Calculated properties

With HSE06 ΔSCF on r2SCAN+rVV10 geometries, we obtain for a surface Hf atom (bonded to 7 O; 1.6 Å below the adsorbate-free surface's top heavy atom) beside reacted SiMe3Cl (split into C3H9Si (on O) and Cl (on Hf)) on monoclinic HfO₂(-111) hydroxylated to 2.3 bridged and 2.3 terminal OH groups/nm² (surface concentration Γ = 0.76 nm⁻²) (remark: its lab check passed, but had no case like this; other products may be lower; less sure for a transition metal in a compound) a core-level Hf 4f7/2 binding-energy shift (relative to the substrate's own line) of 0.23 eV.